Simulation summary

## Cd4Te3Se (100) (space group Pmm2, #25), Cd2Te2 termination above Cd2TeSe, from the bulk band edges
HSE06 hybrid DFT results
E_vac − E_CBM: 4.43 eV

## aluminium selenite (Al2(SeO3)3) (space group P63/m, #176), (11-22) slab, O (out of SeO) termination above 2 O (out of 3 O), SeO, 2 Al (out of Al2SeO), SeO (out of Al2SeO), O (out of 3 O), Se (out of SeO) and 3 O, from the bulk band edges
HSE06 hybrid DFT results
E_vac − E_CBM: 1.54 eV

## BaBPO5 (space group P3221), (11-20) surface, ending in 2 O over 2 O, Ba2P2, 2 O, B, O, 2 O and 2 O, from the bulk band edges
HSE06 hybrid DFT results
E_vac − E_CBM: 0.47 eV

## Cu2MgSiTe3S (11-1) (space group Cm, #8), Cu termination above Te, from the bulk band edges
HSE06 hybrid DFT results
E_vac − E_CBM: 4.28 eV

## cubic double perovskite strontium magnesium tungstate (110), 2 O termination above Sr2MgWO2, from the bulk band edges
HSE06 hybrid DFT results
E_vac − E_CBM: 2.75 eV

## AgAuF5 (010) (space group P-1, #2), half a plane of Au termination above F, from the bulk band edges
r2SCAN meta-GGA results
E_vac − E_CBM: 7.68 eV

## Ba3SrTa2O9 (0001) (space group P-3m1, #164), half a plane of Sr termination above Ba, from the bulk band edges
r2SCAN meta-GGA results
E_vac − E_CBM: -1.20 eV

## Dy2O2(CN2) (space group P-3m1), (01-11) surface, ending in O over N, from the bulk band edges
r2SCAN meta-GGA results
remark: 4f levels left out
E_vac − E_CBM: 1.54 eV

## Sr2CuGaO3S (001) (space group P4/nmm, #129), O termination above Sr, from the bulk band edges
HSE06 hybrid DFT results
E_vac − E_CBM: 1.30 eV

## SrRh2O4 (001) (space group Pmmn, #59), half a plane of O termination above half a plane of Rh, Sr, half a plane of O and 4 O, from the bulk band edges
r2SCAN meta-GGA results
E_vac − E_CBM: 3.60 eV

## Cu2InAlSeS3 (010) (space group P1, #1), Cu termination above S, from the bulk band edges
HSE06 hybrid DFT results
E_vac − E_CBM: 4.16 eV

## PbGaO(BO3) (space group Pnma, #62), (001) slab, O termination above Pb, B, 2 O, O and 2 Ga, from the bulk band edges
r2SCAN meta-GGA results
E_vac − E_CBM: 3.91 eV

## NiSb2F12 (space group P-1), (11-1) surface, ending in 2 F over 4 F, from the bulk band edges
r2SCAN+U+rVV10 results
E_vac − E_CBM: 5.57 eV

## CaMnF6 (311) (space group Fm-3m, #225), F termination above half a plane of Ca and 2 F, from the bulk band edges
r2SCAN+U results
E_vac − E_CBM: 5.94 eV

## Sb2Te2S (011) (space group Pnma, #62), Te termination above Sb, from the bulk band edges
r2SCAN+rVV10 results
E_vac − E_CBM: 4.71 eV

## brannerite-type zinc metavanadate (201), O termination above O, from the bulk band edges
r2SCAN meta-GGA results
E_vac − E_CBM: 6.05 eV